DFT (PBEsol) run on InScYN3 in P3m1 (remark: doubtful) finished: hole effective mass (harmonic mean over directions) = 0.411 m0
MACE-MPA-0 (machine-learned potential) run on RuHf3CN3 in Pm-3m finished: mean atomic volume = 11.5 Å^3/atom
rVV10 run on ordered WTiS3.5Se0.5 in P3m1, (0001)-plane biaxial strain: +1.5% finished: lowest Γ-point phonon frequency excluding acoustic modes (imaginary reported as negative) = 12.92 cm^-1
PET-OMat-S (machine-learned potential) run on MoW4NbC6 in P-6m2 finished: lowest Γ-point phonon frequency excluding acoustic modes (imaginary reported as negative) = 69.94 cm^-1
SG4 run on ordered In0.5Ga0.5As0.25Sb0.75 in Pmm2, (100)-plane biaxial strain: +1% finished: calculated bandgap energy = 0.00 eV
DFT-LDA run on Cu3Pt in Cmmm finished: density of states within about 0.2 eV of the Fermi energy = 0.330 states/eV per atom, ⟨v_F⟩ = 7.011 10⁵ m/s
DFT (PBEsol) run on AuLa3S6 in P-1, (001)-plane biaxial strain: -2.4% finished: mean atomic volume = 24.5 Å^3/atom
rVV10 run on ordered VSi0.75Ge0.25S in I-42m finished: mean atomic volume = 14.4 Å^3/atom